Computed values

Crystal, Case, Method, Remark, Maximum total electron ionization cross section σ_max [Å²], Electron energy at the ionization cross section maximum [eV]
gaseous SiH3(NHMe), name: (methylamino)silane, binary-encounter-Bethe (BEB) theory on Hartree-Fock orbitals with an ωB97M-V threshold, not checked against measurements, 9.40, 70
gaseous BH2(OtBu), name: (tert-butoxy)borane, binary-encounter-Bethe (BEB) theory on Hartree-Fock orbitals with an ωB97M-V threshold, not checked against measurements, 14.0, 80
gaseous Zr(NH2)(NMe2)2, name: amidobis(dimethylamido)zirconium, binary-encounter-Bethe (BEB) theory on Hartree-Fock orbitals with an ωB97M-V threshold, not checked against measurements; Hartree-Fock's electronic state may differ from DFT's, 23.3, 74
gaseous NbFCl2, name: dichlorofluoroniobium, binary-encounter-Bethe (BEB) theory on Hartree-Fock orbitals with an ωB97M-V threshold, not checked against measurements; Hartree-Fock's electronic state may differ from DFT's, 11.0, 78
gaseous SiBr(NMe2)2, name: bromobis(dimethylamido)silicon, binary-encounter-Bethe (BEB) theory on Hartree-Fock orbitals with an ωB97M-V threshold, not checked against measurements, 22.1, 72
gaseous OsI3, name: osmium triiodide, binary-encounter-Bethe (BEB) theory on Hartree-Fock orbitals with an ωB97M-V threshold, not checked against measurements; Hartree-Fock's electronic state may differ from DFT's, 19.6, 58
gaseous GeH3(NCO), name: (isocyanato)germane, binary-encounter-Bethe (BEB) theory on Hartree-Fock orbitals with an ωB97M-V threshold, not checked against measurements, 8.14, 80
gaseous AlMe(SiH3), name: methyl(silyl)aluminium, binary-encounter-Bethe (BEB) theory on Hartree-Fock orbitals with an ωB97M-V threshold, not checked against measurements, 11.5, 56